Computed values

orthorhombic potassium palladium oxide K2PdO2 [No. 71]; PBEsol+DMFT; largest lasting moment of a d shell in the paramagnet: 0.000 μB; largest instantaneous moment of a d shell: 0.831 μB
CuAgMnSbS4 [I-4]; PBEsol+DMFT; largest lasting moment of a d shell in the paramagnet: 4.347 μB; largest instantaneous moment of a d shell: 4.409 μB
tetragonal iron copper nitride FeCuN [No. 129], P = 12 GPa; PBEsol+DMFT; largest lasting moment of a d shell in the paramagnet: 2.959 μB; largest instantaneous moment of a d shell: 3.220 μB
rhombohedral ordered Zr0.25Ti0.75Te2 [No. 166]; PBEsol+DMFT; largest lasting moment of a d shell in the paramagnet: 0.085 μB; largest instantaneous moment of a d shell: 1.533 μB; mass enhancement of the quasiparticles: 1.135